Simulation summary

r²SCAN run on (210) MnFeCo2 surface (Fm-3m, No. 225) finished: E_vac − EF = 4.13 eV
r²SCAN run on TiNb4MoGa2 (P-4m2, No. 115) (remark: the magnetic order is undecided) finished: net spin moment = 0.00 μ_B/atom
r²SCAN run on Hf2ZrGeO8 (I-42m, No. 121) finished: maximum thickness-shear electromechanical coupling coefficient k² = 78.8 %
r2SCAN+DMFT at 600 K with a fixed double counting, paramagnetic, with an assumed rate for phonons run on Na4Ca4Mn8Sn3Sb5 (P4mm) finished: dc resistivity ρ at T = 600 K (DMFT) = 1397 micro-ohm cm, DMFT thermopower in the paramagnetic state at 600 K = -30 uV/K
r²SCAN run on K2Ag (I4/mcm), (211) surface (remark: perhaps lowered by a distortion) finished: γ_surf = 0.07 J m⁻²
r2SCAN, from the Fermi surface run on tricopper germanide (Cu3Ge) (P6_3/mmc, No. 194) finished: average plasma frequency ωp = 6.80 eV
the Boltzmann equation for a metal (on r2SCAN's electron-phonon coupling, with PBEsol's spin-orbit correction) run on BiTh3Te2 (P-3m1, No. 164), spin-orbit: if heavy finished: phonon-limited electrical resistivity at 300 K = 21.86 micro-ohm cm, minimum over directions of the phonon-limited resistivity ρ at 300 K (r2SCAN, with SOC correction if any) = 21.55 micro-ohm cm, resistivity along the most resistive direction divided by that along the least resistive (r²SCAN, any spin-orbit correction included) = 1.04, conduction-electron mean free path at 300 K calculated with r2SCAN plus any correction for spin-orbit interaction = 10.6 nm, Drude relaxation time at 300 K (r2SCAN, with any spin-orbit correction) = 15.4 fs, r2SCAN resistivity of a square wire of width 8 nm at 300 K, including any spin-orbit correction = 47.1 micro-ohm cm
r²SCAN run on GaAl2N3 (P6_3mc, No. 186), temperature: 300 finished: r2SCAN Boltzmann-transport lattice thermal conductivity κl along the best-conducting direction at 300 K = 192.77 W/m-K, r2SCAN-BTE orientationally averaged lattice thermal conductivity at 300 K in the isotopically pure limit = 168.31 W/m-K, r2SCAN BTE 4ph share of heat-carrying phonon scattering at T = 300 K = 2.3 %, r2SCAN BTE mean free path Λ50 at 50% thermal conductivity accumulation at 300 K = 362.3 nm, κL along a at 300 K (BTE, r2SCAN) = 192.77 W/m-K, lattice contribution to the thermal conductivity along b at 300 K (Boltzmann transport, r2SCAN meta-GGA) = 192.77 W/m-K
PBEsol run on Nb4SeS3 (P-6m2) finished: compression modulus = 184 GPa
r2SCAN+rVV10 run on Cs2Ag2Cu2TaVTe8 (P2_1, No. 4) finished: shear elastic modulus = 11 GPa, Young modulus = 27 GPa
r²SCAN run on Sc3S4 (C2/m), (201) surface finished: E_vac − EF = 4.01 eV
r²SCAN run on ScHfN2 (R-3m, No. 166) finished: mean atomic volume = 11.5 Å^3/atom